The ligand transfer F* + SiHCl(CH3)2 → Cl* + SiHF(CH3)2, which hands Cl to a top Ga atom (originally bonded to 6 F) on sixfold-coordinated site on GaF3(01-12) (2.01 nm² cell) was studied in transition-state theory on ωB97M-V//r2SCAN+rVV10 (remark: r2SCAN+rVV10 missed its lab check on barriers; a lower path may exist), where its log10 of the gas-surface reaction rate per open site in s⁻¹ at 1 Torr and 150 °C, gas phase as the initial state equals 2.6, its log10 of the gas-surface reaction rate per open site in s⁻¹ at 1 Torr and 250 °C, gas phase as the initial state equals 2.2, its log10 of the gas-surface reaction rate per open site in s⁻¹ at 1 Torr and 350 °C, gas phase as the initial state equals 1.9, its log10(k/s⁻¹) from the adsorbed state at 150 °C equals 2.7, its log10(k/s⁻¹) from the adsorbed state at 250 °C equals 4.6 and its log10(k/s⁻¹) from the adsorbed state at 350 °C equals 5.9. The reaction O-AlEt2* + H2O2 → O-AlEt(OOH)* + C2H6 (co-reactant's ligand exchange; following O-H* + AlEt3 → O-AlEt2* + C2H6; the grafted Al is bonded to one O and one OH of the surface) on α-cristobalite SiO2(101) with 4.9 single silanols per nm² (1.63 nm² cell) was studied in transition-state theory on HSE06-D3(BJ)//r2SCAN+rVV10 with a ωB97M-V cluster correction (remark: r2SCAN+rVV10 missed its lab check on barriers), where its common logarithm of the reaction rate in s⁻¹ per open site under 1 Torr of reactant gas at 100 °C equals -0.1, its common logarithm of the reaction rate in s⁻¹ per open site under 1 Torr of reactant gas at 200 °C equals -0.1, its common logarithm of the reaction rate in s⁻¹ per open site under 1 Torr of reactant gas at 300 °C equals 0.0, its common logarithm of the reaction rate in s⁻¹ per open site under 1 Torr of reactant gas at 400 °C equals 0.1, its log10(k/s⁻¹) from the adsorbed state at 100 °C equals 1.3 and its log10(k/s⁻¹) from the adsorbed state at 200 °C equals 3.7. The reaction Si2H6(g) → SiH3* + SiH3* (dissociative adsorption; the two halves go to the two atoms of one dimer) at whichever two nearby dimer atoms give the lowest path (bare Ge and bare Ge) on clean Ge(001)-2×1, strained by −3.0% in its plane (2.41 nm² cell) was studied in transition-state theory on r2SCAN+rVV10 (remark: this method missed its lab check on barriers; a lower path may exist), where its common logarithm of the barrier-crossing frequency per free site, in s⁻¹, from the gas at 1 Torr and 300 °C equals -2.3, its common logarithm of the barrier-crossing frequency per free site, in s⁻¹, from the gas at 1 Torr and 400 °C equals -1.7, its common logarithm of the barrier-crossing frequency per free site, in s⁻¹, from the gas at 1 Torr and 500 °C equals -1.2, its log10(k/s⁻¹) from the adsorbed state at 300 °C equals 3.8, its log10(k/s⁻¹) from the adsorbed state at 400 °C equals 5.0 and its log10(k/s⁻¹) from the adsorbed state at 500 °C equals 5.9. Within transition-state theory on RPBE//r2SCAN+rVV10, the reaction O-TaCl4* + H2O → O-TaCl3(OH)* + HCl (co-reactant's ligand exchange; following O-H* + TaCl5 → O-TaCl4* + HCl; the grafted Ta is bonded to one O of the surface; one surface proton has also moved) on a-Ta2O5 slab with a surface OH concentration of 4.7 per nm² (1.27 nm² cell) (remark: r2SCAN+rVV10 missed its lab check on barriers; one patch of a glass that a learned potential made; the barrier may be largely the molecule's release from another site; the products lie above the transition state; the reference surface relaxed to a lower form) is found to have a common logarithm of the reaction rate in s⁻¹ per open site under 1 Torr of reactant gas at 200 °C of -0.6, a common logarithm of the reaction rate in s⁻¹ per open site under 1 Torr of reactant gas at 300 °C of -0.2, a common logarithm of the reaction rate in s⁻¹ per open site under 1 Torr of reactant gas at 400 °C of 0.1, a log10(k/s⁻¹) from the adsorbed state at 100 °C of 5.0, a log10(k/s⁻¹) from the adsorbed state at 200 °C of 6.4 and a log10(k/s⁻¹) from the adsorbed state at 300 °C of 7.4. The reaction C3H8(g) → CH(CH3)2* + H* (dissociative adsorption; CH(CH3)2 goes to the Ga atom and H to the N atom) at two top atoms that face each other across a trough (bare Ga and bare N) on GaN(10-10) surface without adsorbates (1.32 nm² cell) was studied in transition-state theory on HSE06-D3(BJ)//r2SCAN+rVV10 (remark: r2SCAN+rVV10 missed its lab check on barriers), where its common logarithm of the barrier-crossing frequency per free site, in s⁻¹, from the gas at 1 Torr and 700 °C equals 0.3, its common logarithm of the barrier-crossing frequency per free site, in s⁻¹, from the gas at 1 Torr and 900 °C equals 0.6, its common logarithm of the barrier-crossing frequency per free site, in s⁻¹, from the gas at 1 Torr and 1100 °C equals 0.9, its log10(k/s⁻¹) from the adsorbed state at 700 °C equals 8.4, its log10(k/s⁻¹) from the adsorbed state at 900 °C equals 9.0 and its log10(k/s⁻¹) from the adsorbed state at 1100 °C equals 9.5. Within transition-state theory on HSE06-D3(BJ)//r2SCAN+rVV10, the reaction CH4(g) + H* → CH3* + H2(g) (exchange with a surface group; the two bonds swap partners) at a surface Si atom on H-covered 3C-SiC(001)(2×1) (1.52 nm² cell) (remark: not checked against measurements) is found to have a common logarithm of the barrier-crossing frequency per free site, in s⁻¹, from the gas at 1 Torr and 1100 °C of -7.9, a common logarithm of the barrier-crossing frequency per free site, in s⁻¹, from the gas at 1 Torr and 1350 °C of -6.0 and a common logarithm of the barrier-crossing frequency per free site, in s⁻¹, from the gas at 1 Torr and 1600 °C of -4.7. Within transition-state theory on rev-vdW-DF2//r2SCAN+rVV10, the reaction Al(CH3)3(g) + H* → Al(CH3)2* + CH4(g) (exchange with a surface group; the molecule's C atom bonds to the surface group's H atom, and the rest of the molecule stays on the surface) at a surface N adatom on H-covered InN(0001)-2×2 with N adatoms (1.30 nm² cell) (remark: not checked against measurements) is found to have a common logarithm of the barrier-crossing frequency per free site, in s⁻¹, from the gas at 1 Torr and 550 °C of 4.4, a common logarithm of the barrier-crossing frequency per free site, in s⁻¹, from the gas at 1 Torr and 700 °C of 3.9, a log10 k (s⁻¹) for barrier crossing starting from an intermediate, 400 °C of 1.5, a log10 k (s⁻¹) for barrier crossing starting from an intermediate, 550 °C of 3.6 and a log10 k (s⁻¹) for barrier crossing starting from an intermediate, 700 °C of 5.1. Within transition-state theory on rev-vdW-DF2//r2SCAN+rVV10, the reaction Si-H* + AlMe2Cl → Si-Me* + AlHMeCl (ligand's swap with surface hydrogen) on Si(100)-(2×1), with one H on each dimer atom (1.18 nm² cell) (remark: not checked against measurements) is found to have a common logarithm of the reaction rate in s⁻¹ per open site under 1 Torr of reactant gas at 100 °C of -7.5, a common logarithm of the reaction rate in s⁻¹ per open site under 1 Torr of reactant gas at 200 °C of -6.0, a common logarithm of the reaction rate in s⁻¹ per open site under 1 Torr of reactant gas at 300 °C of -5.0, a common logarithm of the reaction rate in s⁻¹ per open site under 1 Torr of reactant gas at 400 °C of -4.3, a log10(k/s⁻¹) from the adsorbed state at 100 °C of -3.0 and a log10(k/s⁻¹) from the adsorbed state at 200 °C of 0.0. The etch step (*Ge)(*Si)GeF2 + HF(g) → (*Ge)GeF3 + *SiH (HF breaking the Ge-Si back bond; once the site has reacted with 1 HF) on hydrogen-passivated Si0.5Ge0.5(100)-2×1 surface with a single H bonded to every dimer atom (at the Ge that starts bonded to F at 1.75, F at 1.77, Si at 2.39 and Ge at 2.43 Å, whose 2.39 Å bond breaks, 1.22 nm² cell) was studied in transition-state theory on HSE06-D3(BJ)//r2SCAN+rVV10 with a ωB97M-V cluster correction (remark: r2SCAN+rVV10 missed its lab check on barriers; one random arrangement of the alloy), where its log10 of the elementary-step rate per free surface site in s⁻¹ from the gas at p = 1 Torr and T = 25 °C equals -26.1, its log10 of the elementary-step rate per free surface site in s⁻¹ from the gas at p = 1 Torr and T = 250 °C equals -13.6, its log10 of the elementary-step rate per free surface site in s⁻¹ from the gas at p = 1 Torr and T = 600 °C equals -6.8, its log10(k/s⁻¹) for barrier crossing from the adsorbed state at 25 °C equals -22.4, its log10(k/s⁻¹) for barrier crossing from the adsorbed state at 250 °C equals -7.5 and its log10(k/s⁻¹) for barrier crossing from the adsorbed state at 600 °C equals 0.4. Within transition-state theory on HSE06-D3(BJ)//r2SCAN+rVV10, the etch step SF6(g) → F (on 1 W) + SF5 (on 1 O) (SF6 breaking its S-F bond) on bare monoclinic WO3(001) (1.08 nm² cell) (remark: not checked against measurements; a lower path may exist) is found to have a log10 of the gas-surface reaction rate per open site in s⁻¹ at 1 Torr and 25 °C, gas phase as the initial state of -43.6, a log10 of the gas-surface reaction rate per open site in s⁻¹ at 1 Torr and 250 °C, gas phase as the initial state of -24.0, a log10 of the gas-surface reaction rate per open site in s⁻¹ at 1 Torr and 600 °C, gas phase as the initial state of -13.3, a log10(k/s⁻¹) from the adsorbed state at 25 °C of -38.9, a log10(k/s⁻¹) from the adsorbed state at 250 °C of -16.9 and a log10(k/s⁻¹) from the adsorbed state at 600 °C of -5.2. Within transition-state theory on HSE06-D3(BJ)//r2SCAN+rVV10, the etch step (*C)CH3 + H(g) → *C• + CH4(g) (H• breaking the last C-C back bond; once the site has reacted with 2 H2) on H-terminated diamond(100)-(2×1) with one H per dimer atom (1.01 nm² cell) (remark: this method missed its lab check on barriers; semilocal DFT tends to lower or remove radicals' barriers) is found to have a log10 of the gas-surface reaction rate per open site in s⁻¹ at 1 Torr and 25 °C, gas phase as the initial state of -4.2, a log10 of the gas-surface reaction rate per open site in s⁻¹ at 1 Torr and 250 °C, gas phase as the initial state of 0.0 and a log10 of the gas-surface reaction rate per open site in s⁻¹ at 1 Torr and 600 °C, gas phase as the initial state of 2.3. Within transition-state theory on rev-vdW-DF2//r2SCAN+rVV10, the ligand transfer F* + SiCl3(CH3) → Cl* + SiFCl2(CH3), which hands Cl to a top Hf atom (originally bonded to 6 F) on HfF4 (100) (1.52 nm² cell) (remark: r2SCAN+rVV10 missed its lab check on barriers) is found to have a log10 of the gas-surface reaction rate per open site in s⁻¹ at 1 Torr and 150 °C, gas phase as the initial state of -4.2, a log10 of the gas-surface reaction rate per open site in s⁻¹ at 1 Torr and 250 °C, gas phase as the initial state of -3.4, a log10 of the gas-surface reaction rate per open site in s⁻¹ at 1 Torr and 350 °C, gas phase as the initial state of -2.8, a log10(k/s⁻¹) from the adsorbed state at 150 °C of 2.4, a log10(k/s⁻¹) from the adsorbed state at 250 °C of 4.2 and a log10(k/s⁻¹) from the adsorbed state at 350 °C of 5.4.